- clean (110) facet of W, reaction [C4H9S]* + Mo(C6H6)2 → [C4H9S]Mo(C6H6)* + C6H6 at a full inhibitor layer of butanethiol (bound by BuSH → C4H9S* + ½ H2; 6.1 per nm²), less one molecule per cell,, simulation cell cross-section 1.48 nm²: optB88-vdW//r2SCAN+rVV10 (remark: not checked against measurements; a spectator ligand has slipped on or left its metal; a structure isn't fully relaxed; the reference layer relaxed to a lower form) energy of the adsorbed products relative to the separated reactants 0.57 eV
- bare TiN(100) surface, reaction [C2H6N]* + RuCpEt(CO)2 → [C2H6N]Ru(C5H5)Et(CO)* + CO (RuCpEt(CO)2 = dicarbonyl(cyclopentadienyl)(ethyl)ruthenium) at a full inhibitor layer of bis(dimethylamino)dimethylsilane (bound by SiMe2(NMe2)2 → SiC4H12N* + C2H6N*; 1.1 per nm²), less one molecule per cell,, simulation cell cross-section 1.78 nm²: rev-vdW-DF2//r2SCAN+rVV10 (remark: not checked against measurements; an unconfirmed saddle) TS energy relative to separated reactants 1.52 eV, activation barrier from the adsorbed state 2.33 eV
- amorphous HfO2 with 6.7 OH per nm², reaction HfCl4 → HfCl3* + Cl* at a full inhibitor layer of 1,2,4-triazole (bound by triazole + OH* → C2H2N3* + H2O; 4.2 per nm²), less one molecule per cell,, 1.19 nm² cell: optB88-vdW//r2SCAN+rVV10 (remark: not checked against measurements; one patch of a glass that a learned potential made) energy of the adsorbed products relative to the separated reactants -1.49 eV
- OH-terminated amorphous SiO2 (4.1 OH nm⁻²), reaction AlH3(NMe3) → AlH3* + NMe3 (AlH3(NMe3) = trihydrido(trimethylamine)aluminium) at a full inhibitor layer of (dimethylamino)trimethylsilane (bound by SiMe3(NMe2) + H* → SiC3H9* + C2H7N; 2.8 per nm²), less one molecule per cell,, A = 1.45 nm², P = 10 Pa: transition-state theory on ωB97M-V//r2SCAN+rVV10 (remark: not checked against measurements; from a constrained structure, not a true saddle; one patch of a glass that a learned potential made; the products lie above the transition state; the slab has a lower form; with estimated vibrations) Arrhenius activation energy for reaction from the adsorbed state (250 °C) 0.49 eV, log10[k(250 °C)/s⁻¹] for the adsorbed precursor state reacting 8.0, base-10 logarithm of the reactive sticking coefficient, 250 °C -4.9
- Si(100)-(2×1), with one H on each dimer atom, carrying the product of Ru(chd)(CO)3 → Ru(chd)(CO)2* + CO, reaction RuH(chd)(CO)2* + H2 → RuH2(CO)2(chd·H)*, simulation cell cross-section 1.18 nm²: ωB97M-V//r2SCAN+rVV10 (remark: not checked against measurements; other bonds change too) energy of the adsorbed products relative to the separated reactants 0.40 eV
- bare Ru(0001), reaction Rh(acac)3 → C15H20O6Rh* + H* (by C-H scission; Rh(acac)3 = tris(acetylacetonato)rhodium) at a full inhibitor layer of aniline (bound by aniline → C6H6N* + ½ H2; 1.9 per nm²), less one molecule per cell,, 1.57 nm² cell: optB88-vdW//r2SCAN+rVV10 (remark: not checked against measurements) TS energy relative to separated reactants -1.08 eV, activation barrier from the adsorbed state 0.38 eV, transition-state destabilization by the inhibitor (positive if raised), inhibited minus uninhibited surface at their respective best sites 1.42 eV, energy of the adsorbed products relative to the separated reactants -1.62 eV
- H-terminated Si0.5Ge0.5(100)-(2×1) (one H per dimer atom), reaction Ge-H* + B2H6 → Ge-B2H5* + H2, simulation cell cross-section 1.22 nm²: r2SCAN+rVV10 (remark: one random arrangement of the alloy; other bonds change too) d(B–Ge) of the new bond in the product 2.06 Å
- bare Rh(111), reaction MoF6 → MoF5* + F*, 0.99 nm² cell: optB88-vdW//r2SCAN+rVV10 (remark: not checked against measurements; its electronic state is in doubt; r2SCAN+rVV10's magnetism here may be an artefact) E(adsorbed products) − E(separated reactants), with the surface annealed -0.72 eV